DFT results

Within DFT-PBE, 2H-CuScO2 (space group P63/mmc) (-3% biaxial strain in the (0001) plane, other dimensions held) (remark: doubtful) is found to have a hole effective mass mh* harmonically averaged over directions of 1.746 m0.

Ag3Al4LiO8 (space group C2) was studied in DFT-PBE, where its hole effective mass mh* harmonically averaged over directions equals 4.209 m0.

Within DFT-PBEsol, InN2Sc (space group R-3m) (remark: doubtful) is found to have a hole effective mass mh* harmonically averaged over directions of 0.410 m0.

A sheet of BiSbTe3 (-1.5% biaxial strain in its plane) was studied in PBE+D3(BJ), where its hole effective mass mh* harmonically averaged over directions equals 0.237 m0.

moschelite (HgI) was studied in LDA (VWN), where its hole effective mass mh* harmonically averaged over directions equals 0.537 m0.

HfO6Sr2Ti (space group P4/mmm) (P = 3 GPa) was studied in DFT-PBEsol (remark: doubtful), where its hole effective mass mh* harmonically averaged over directions equals 1.215 m0.

HfO7TiY2 (space group Cm) (-3% (010) biaxial strain, out-of-plane dimension fixed) was studied in DFT-PBE, where its hole effective mass mh* harmonically averaged over directions equals 1.499 m0, its strain energy equals 27.07 meV per atom and its mean in-plane normal stress in the tension-positive convention equals -9.513 GPa.

Within DFT-PBEsol, Ba2LaO6Ta (space group C2/m) (remark: doubtful) is found to have a hole effective mass mh* harmonically averaged over directions of 1.531 m0.

Within GFN1-xTB (tight binding), beta-Si3N4 (space group P63/m) (-1% biaxial strain in the (0001) plane) is found to have a hole effective mass mh* harmonically averaged over directions of 1.629 m0, a strain energy of 2.914 meV per atom and a mean in-plane normal stress in the tension-positive convention of -4.162 GPa.

Within SCC-DFTB (tight binding), BC8 C (+2.4% isotropic strain within the (110) plane) is found to have a hole effective mass mh* harmonically averaged over directions of 0.631 m0. Measurements on unstrained C (diamond, Fd-3m) find a hole mass of 0.75 m_e (298 K).

Within DFT-PBE, AlGaO3 (space group R3c) (+3.6% isotropic strain within the (0001) plane) is found to have a hole effective mass mh* harmonically averaged over directions of 1.606 m0, a strain energy of 35.44 meV per atom and a mean in-plane normal stress in the tension-positive convention of 16.01 GPa.

Within DFT-PBEsol, HfO8Ti3 (space group Cm) (+1% isotropic strain within the (100) plane) is found to have a hole effective mass mh* harmonically averaged over directions of 1.361 m0, a strain energy of 1.587 meV per atom and a mean in-plane normal stress in the tension-positive convention of 2.036 GPa.

Within PBE+D3(BJ), beta-tridymite O2Si (space group P6_3/mmc) (-1.6% isotropic strain within the (10-10) plane) (remark: doubtful) is found to have a hole effective mass mh* harmonically averaged over directions of 1.505 m0.

HfO4Ti (space group P2_1/m) (+2.4% (010) biaxial strain, out-of-plane dimension fixed) was studied in DFT-PBE (remark: doubtful), where its hole effective mass mh* harmonically averaged over directions equals 1.927 m0.

KH3F4 (space group R-3c) (+4.5% uniaxial strain along [1-100]) was studied in DFT-PBE (remark: doubtful), where its hole effective mass mh* harmonically averaged over directions equals 8.974 m0.

AlAs4Ga5P2 (space group R3) was studied in DFT-PBE, where its hole effective mass mh* harmonically averaged over directions equals 0.149 m0.

Within DFT (r2SCAN), N3Sc2Y (space group P-3m1) is found to have a hole effective mass mh* harmonically averaged over directions of 0.361 m0, a Voigt–Reuss–Hill shear modulus of 147.4 GPa, an E_VRH of 353.1 GPa, a c11 of 390.3 GPa and a c12 of 100.3 GPa.

In3SSe2 (space group Cm) was studied in PBE+D3(BJ), where its hole effective mass mh* harmonically averaged over directions equals 0.150 m0.

CGe2O6 (space group C222) (P = 7.5 GPa) was studied in DFT (r2SCAN) (remark: doubtful), where its hole effective mass mh* harmonically averaged over directions equals 2.645 m0.

MgSe2Zn (space group P3m1) was studied in DFT-PBE, where its hole effective mass mh* harmonically averaged over directions equals 0.346 m0, its Voigt–Reuss–Hill shear modulus equals 19.64 GPa, its E_VRH equals 52.11 GPa, its c11 equals 77.78 GPa and its c12 equals 38.76 GPa.

GeTeO4 (space group Cmmm) was studied in DFT-PBEsol, where its hole effective mass mh* harmonically averaged over directions equals 0.558 m0.

Within DFT-PBE, MgPbS2 (space group R3m) is found to have a hole effective mass mh* harmonically averaged over directions of 1.491 m0.

Within PBE+U, HfO8Ti2Zr (space group Pm) (+1.6% isotropic strain within the (001) plane) is found to have a hole effective mass mh* harmonically averaged over directions of 2.574 m0.

Within PBE+D3(BJ), W3MoSe8 (space group Imm2) (-4.5% biaxial strain in the (010) plane) is found to have a hole effective mass mh* harmonically averaged over directions of 0.618 m0, a strain energy of 64.33 meV per atom and a mean in-plane normal stress in the tension-positive convention of -12.42 GPa.

elpasolite Cl6Cs2InNa (+0.8% isotropic strain within the (001) plane) was studied in optB88-vdW (remark: doubtful), where its hole effective mass mh* harmonically averaged over directions equals 1.662 m0.

Within r2SCAN+rVV10, GeO4Si (space group P6_3mc) (remark: doubtful) is found to have a hole effective mass mh* harmonically averaged over directions of 1.841 m0.

Within DFT-PBE, GeSi4 (space group R3m) (+1.5% uniaxial strain along [11-20]) is found to have a hole effective mass mh* harmonically averaged over directions of 0.194 m0.

Within DFT-PBEsol, Sb2FeGaO6 (space group R3) (-1% biaxial strain in the (0001) plane) (remark: doubtful: the k-points may have missed a band edge, or a crossing of bands) is found to have a hole effective mass mh* harmonically averaged over directions of 2.023 m0.

Within GFN1-xTB (tight binding), W3MoS2Se6 (space group Pm) is found to have a hole effective mass mh* harmonically averaged over directions of 0.776 m0.

Within DFT (LDA), AlGaSb2 (space group P3m1) is found to have a hole effective mass mh* harmonically averaged over directions of 0.111 m0.

orthorhombic Ag2SO4 (space group Fddd) was studied in PBE+D3(BJ) (remark: doubtful), where its hole effective mass mh* harmonically averaged over directions equals 1.280 m0.

Within DFT-PBEsol, B2HgO6Zr (space group R-3) is found to have a hole effective mass mh* harmonically averaged over directions of 1.080 m0.